DFT results

Within r²SCAN+rVV10//rev-vdW-DF2, the reaction HCHO* → CH2* + O* on Si-terminated CoSi2(111) precovered with 16.1 Si per nm² (1.12 nm² cell) (remark: the same calculation in rev-vdW-DF2 missed its lab check on clean surfaces' barriers) is found to have an activation barrier from the adsorbed reactant of 1.28 eV, a reverse activation barrier from the separately adsorbed products of 1.05 eV, an energy of the transition state relative to the gas-phase reactant of -0.49 eV and an energy of the transition state less that on the clean surface, both relative to the gas of 0.46 eV.